{"compound": "orthorhombic Cr2PBr2I", "space_group": "Pmm2", "system": "ferromagnetic order", "method": "rev-vdW-DF2", "lattice parameter a [Å]": 3.658, "lattice parameter b [Å]": 5.363, "unit-cell parameter c [Å]": 7.466, "crystallographic density Dx [g/cm³]": 4.780, "avg. NN distance rNN [Å]": 2.492}
{"compound": "orthorhombic Tl2InI3", "space_group": "Cmmm", "system": "under 3 GPa pressure", "method": "PBEsol", "lattice parameter a [Å]": 5.641, "lattice parameter b [Å]": 16.93, "unit-cell parameter c [Å]": 3.988, "crystallographic density Dx [g/cm³]": 7.885, "avg. NN distance rNN [Å]": 3.450, "shortest I–X distance (X in the first shell) [Å]": 3.445}
{"compound": "CrFeB4", "space_group": "P-6m2", "system": "-2% uniaxial strain along [1-100]", "method": "PBEsol", "lattice parameter a [Å]": 2.740, "unit-cell parameter c [Å]": 6.936, "crystallographic density Dx [g/cm³]": 5.480, "avg. NN distance rNN [Å]": 1.863, "shortest Cr–X distance (X in the first shell) [Å]": 2.124, "d_max from Cr to its first coordination shell [Å]": 2.127}
{"compound": "rhombohedral ordered AlP0.5As0.5", "space_group": "R3m", "system": "-0.5% uniaxial strain parallel to [0001]", "method": "PBEsol", "lattice parameter a [Å]": 3.944, "unit-cell parameter c [Å]": 19.20, "crystallographic density Dx [g/cm³]": 3.078, "avg. NN distance rNN [Å]": 2.388, "shortest Al–X distance (X in the first shell) [Å]": 2.363, "d_max from Al to its first coordination shell [Å]": 2.449}